{"formula": "InAlP2 (P-4m2) doped with zinc to 3.4×10²⁰ cm⁻³ (3.12% of the aluminum sites)", "case": "ordered alloy, periodic dopants in charge state q = 0, undoped lattice parameters from r2SCAN, w/o SOC", "xc": "r²SCAN", "remark": "not checked against measurements", "p/N_A": 1}
{"formula": "α-AlF3(01-12) with one added AlF3 unit", "case": "reaction Al* + 3 F* + 2 Hdmae(g) → AlF(dmae)2(g) + 2 HF(g) (dmae = 2-dimethylaminoethoxide) at the added Al atom (originally bonded to 5 F), 1.92 nm² cell", "xc": "rev-vdW-DF2//r2SCAN+rVV10", "remark": "r2SCAN+rVV10 missed its lab check on which materials etch", "net reaction energy per atom removed [eV]": 1.98}
{"formula": "anatase TiO2", "sg": "I41/amd, no. 141", "case": "nitrogen substituting for oxygen (N_O), total magnetic moment 1 μB for q = +6 and 0 μB for q = +5, metastable configuration at q = +5", "xc": "r²SCAN", "remark": "it has rearranged away from the named sites; one charge is never the lowest (negative U); an unsure charge correction", "ΔQ (+6/+5) [amu^½ Å]": 2.22, "largest shift in atomic position between the relaxed +6 and +5 charge states [Å]": 0.25}
{"formula": "4H-SiC", "case": "rhenium substituting for carbon (Re_C), 4H, Re_C(k), q = +1, 2 unpaired spins, relaxed off-center, no phonon–carrier scattering, n_def = 1×10²⁰ cm⁻³, orientational average", "xc": "PBEsol (partly with r2SCAN force constants) + T-matrix and Boltzmann transport", "remark": "the same calculation in r2SCAN missed its lab check on dopants that give free carriers; the defect's scattering is probably a little low; leaves out scattering by the defect's spin or reorientation; from a small supercell, whose images affect the defect strongly", "suppression of the phonon thermal conductivity at 300 K [%]": 76, "defect-induced thermal resistivity at 300 K [m K/kW]": 7.6}
{"formula": "hydroxylated w-ZnO(0001) with a bridging OH coverage of 5.6 nm⁻²", "case": "surface Zn atom (bonded to 4 O, and to Cl of the adsorbate; 1.2 Å below the adsorbate-free surface's top heavy atom; one of 2 alike) beside reacted Cl2 (split into Cl (on Zn) and Cl (on O and Zn)), coverage 0.92 × 10¹⁴ cm⁻²", "xc": "r2SCAN ΔSCF on r2SCAN+rVV10 geometries", "remark": "its lab check passed, but had no case like this; the slab has an unscreened polarization field; the slab's own field lowers the top's lines by roughly 0.2 eV against the substrate's; its calibration, in a metal, may not carry over; other products may be lower", "E_B(Zn 2p3/2) (adsorbate-free surface E_vac = 0, calibrated to one experimental line) [eV]": 1024.28}
{"formula": "Sn-doped layered hexagonal ZnO with charge-compensating cation vacancies (Sn on 4.17%, vacancies on 4.17% of cation sites), layers held flat", "case": "fully relaxed, single Zn44Sn2O48 SQS", "xc": "r²SCAN", "remark": "not checked against measurements", "a-axis lattice parameter [Å]": 3.424, "lattice constant c [Å]": 4.501}
{"formula": "diamond-cubic Ge", "case": "substitutional gold impurity (Au_Ge), at the measured lattice, charge +1, atom: Ge with 3 Ge at 2.42 to 2.47 Å and 1 Au at 2.48 Å, 2.5 Å from the defect", "xc": "r2SCAN ΔSCF", "remark": "such values missed their lab check; the ground state's spin is unsure; one k-point can split like atoms by about 0.3 eV", "initial-state contribution to the Ge 2p core-level shift relative to the perfect crystal [eV]": 0.12}
{"formula": "β-phase Si3N4 (0001) surface with areal densities of 6.0 NH2/nm² and 6.0 NH/nm²", "case": "band of the symmetric Si-N stretch of NH bonded to two Si (mixed with the symmetric Si-O stretch of O bonded to C and Si; one mode per cell) at the reacting site after the step N-H* + SiPh(OMe)3 → N-SiPh(OMe)2* + MeOH, lateral cell size 1.5 nm²", "xc": "r2SCAN+rVV10", "remark": "the product may have lower forms", "mean length of the bonds involved in the stretch [Å]": 1.722, "bond-parallel Cartesian force constant k_∥ between the two bonded atoms [eV/Å²]": 18.9, "share of the assigned vibration in the band [%]": 33}
{"formula": "inward diffusion of H at the stepped Ru(10-15) surface", "case": "the most weakly bound atom of an adsorbed layer of 9.9 H atoms/nm² (10 per cell), with the others left on the surface, from its most stable site up to 2.15 Å deep to that 2.15 to 4.3 Å deep, no tunneling", "xc": "rev-vdW-DF2 + harmonic transition-state theory", "remark": "not checked against measurements", "rate constant at 200 °C expressed as log₁₀(k/s⁻¹)": 5.3, "rate constant at 300 °C expressed as log₁₀(k/s⁻¹)": 6.6, "rate constant at 400 °C expressed as log₁₀(k/s⁻¹)": 7.6}
{"formula": "vacant As site close to the coherent, pseudomorphic In0.5Ga0.5P/GaAs(001) interface", "case": "GaAs side of interface 1, depth 7.7 Å, 4 Ga first neighbours", "xc": "r²SCAN", "remark": "one site in one model; a metastable level in HSE06; the defect moves or rebonds away from this site; not converged with the cell's size; the same calculation in HSE06 missed its lab check", "ε(-1/-2) − E_VBM, GaAs [eV]": 0.75, "ε(-2/-3) − E_VBM, GaAs [eV]": 0.51}
{"formula": "F-43m AlAs containing 3.4×10²⁰ cm⁻³ of Si_Al defects (1.56% of Al sites)", "case": "periodically repeated neutral dopants, lattice constants fixed at the undoped r2SCAN values, no SOC", "xc": "r²SCAN", "remark": "not checked against measurements", "Fermi energy measured from the bottom of the conduction band for rigid filling of the undoped host bands with as many electrons [eV]": 0.218, "rigid-band density of states at the Fermi level of the undoped host at the same electron concentration [per eV per cm³]": 2.6e+21}
{"formula": "reaction AlH3(N(CH3)3)* → AlH2(N(CH3)3)* + H* on Mo(110) precovered with 2.9 (CH3)3CN per nm²", "case": "simulation cell of 1.75 nm² in the surface plane", "xc": "RPBE//rev-vdW-DF2", "remark": "the clean surface's cell may differ in width", "ΔE_a,app (covered − clean), with gas-phase reference states [eV]": 2.02}